Simulation summary

Task: estimate the HSE06 on r2SCAN geometries result for an O atom (bonded to 4 In; 2.98 Å from the defect) at an O vacancy holding one H (charge +1; as H on metal; the missing O was bonded to 1 In and 2 Ga; nearest metals Ga at 2.1 Å, In at 2.3 Å, Ga at 2.7 Å, Ga at 3.3 Å and In at 3.5 Å) in amorphous In-Ga mixed oxide with a molar In-to-Ga ratio of 3:1 (remark: such values missed their lab check; a learned potential made the glass).
Answer: oxygen-17 quadrupolar coupling C_Q 3.75 MHz

Q: What does BEEF-vdW on rev-vdW-DF2 geometries give for an ordered monolayer of the carboxylic acid C19H38O2 (R-COOH → RCOO* + ½ H2, R = octadecyl) on clean Ir(111) single-crystal surface (remark: this kind of calculation missed its lab check)?
A: The packing density with the lowest energy per molecule among 3.93, 4.49 and 5.24 is 3.93 molecules/nm².

Q: What does r2SCAN give for a substitutional Ni impurity at the Si site in sinoite (N2OSi2)?
A: The QTAIM charge of the Ni atom with the defect in the -1 charge state is 1.38 e, the QTAIM charge of the Ni atom with the defect in the -2 charge state is 1.16 e and the QTAIM charge of the Ni atom with the defect in the -3 charge state is 0.74 e.

Task: estimate the HSE06 on r2SCAN geometries result for an O atom (neighbours Ga at 1.89 Å (which has 4 O), Ga at 1.91 Å (4 O), Ga at 1.96 Å (4 O); 1.65 Å from the defect) at an O vacancy (charge +1; the missing O was bonded to 3 Ga; nearest metals Ga at 1.6 Å, Ga at 1.8 Å, Ga at 1.9 Å, Ga at 3.3 Å and Zn at 3.5 Å) in amorphous Ga-Zn mixed oxide with a molar Ga-to-Zn ratio of 2:1 (remark: a learned potential made the glass; it may ionize in a larger cell; this form is never the stable one in HSE06).
Answer: s-channel spin population in the atom's projector augmented-wave sphere 0.017 electrons and n_p↑ − n_p↓ within the atomic PAW sphere 0.042 electrons

Task: estimate the LAK on r2SCAN geometries result for interstitial H (charge 0; as H on metal; nearest metals Zn at 1.8 Å, Zn at 2.3 Å, In at 3.2 Å, Ga at 3.2 Å and In at 3.3 Å) in amorphous InGaZnO4 (remark: not checked against measurements; a learned potential made the glass; the structure isn't a minimum in HSE06; this form is never the stable one in HSE06).
Answer: standard deviation σ of the entire In, Ga and H hyperfine pattern in ESR 18.7 mT, root-mean-square width of the entire electron spin resonance spectrum arising from indium, gallium and hydrogen hyperfine interactions (neglecting the nucleus that broadens it most) 3.7 mT and spin delocalization (participation ratio, fraction of the ~170-atom cell) 0.031

Q: What does r2SCAN give for amorphous In2O3 with one O atom replaced by N (at an O site with original In–O bond lengths of 2.09, 2.14, 2.21 and 2.27 Å) (remark: a learned potential made the glass; not checked against measurements, and a related check on crystals missed; one site in one model)?
A: The reaction energy for filling the oxygen vacancy with ½N2 (charge state 0 → -1, Fermi level at the CBM, negative if favorable) is 1.27 eV and the reaction energy for filling the oxygen vacancy with ½N2 (charge state +2 → -1, Fermi level at the CBM, negative if favorable) is 2.13 eV.

Q: What does HSE06 give for V_O–N complex near the a-HfO2/a-InGaZn4O7 interface (at a depth of 1.0 Å in amorphous HfO2 from interface 1) (remark: one site in one model)?
A: The total spin magnetization in charge state -1 is 0.00 μB, the shortest interatomic distance from the N atom to a bonded neighbour, Zn, charge state -1 is 1.885 angstrom and the q_IAO(N), charge state -1 is -1.11 e.

Q: What does PBEsol ΔSCF on r2SCAN+rVV10 geometries give for a surface Si atom (bonded to 3 O, and to Cl of the adsorbate; 3.3 Å below the adsorbate-free surface's top heavy atom) beside reacted MoOCl4 (split into Cl3MoO (on O) and Cl (on Si)) on a-SiO2 with F coverage of 4.1 nm⁻² (adsorbed at an areal density of 0.69/nm²) (remark: its lab check passed, but had no case like this; one small patch, and a learned potential made the glass; the surface is metastable, as it has a lower form; other products may be lower)?
A: The Si 2p3/2 core-level binding energy (CLBE, from the surface's pre-adsorption vacuum level, aligned to one measured peak) is 109.12 eV and the Si 2p3/2 chemical shift referenced to the substrate's own Si 2p3/2 line is -0.13 eV.

Task: estimate the r2SCAN ΔSCF result for an O atom (bonded to 4 Hf at 2.18 to 2.33 Å; 2.2 Å from the defect's centre; 4.6 Å into the amorphous HfO2 from the electrode's outer plane) at an O vacancy (3.3 Å into the amorphous HfO2 from the electrode's outer plane) in a stack of Ru(0001)/amorphous HfO2/Ru(0001) stack (remark: atoms' shifts narrowly missed their lab check; one small model of the interface; the stack has a lower, rebuilt form).
Answer: O 1s core-level shift relative to the same atom in the defect-free structure 0.34 eV

Q: What does RPBE//rev-vdW-DF2 give for the elementary step CH2CHCH* + * → CHCHCH* + H* on tetragonal WSi2(112) with Si termination (remark: not checked against measurements)?
A: The ΔE_rxn (species adsorbed separately) is 0.10 eV.

Q: What does r2SCAN-D4 on a saddle from the learned potential OrbMol-v2 give for the gas-phase oxidative addition of SiH4 to Pt(PF3)3 to form PtH(SiH3)(PF3)3 (remark: not checked against measurements; DFT didn't confirm this saddle)?
A: The electronic energy of the transition state for step 2 of 2 on the singlet pathway relative to the separated reactants is -29.7 kJ/mol.

Task: estimate the ωB97M-V//ωB97X-D3(BJ) result for the gas-phase dissociation RhCp(CNMe)⁺ → Rh(CNMe)⁺ + Cp (CNMe: methyl isocyanide) (remark: not checked against measurements).
Answer: E_diss at 0 K 3.48 eV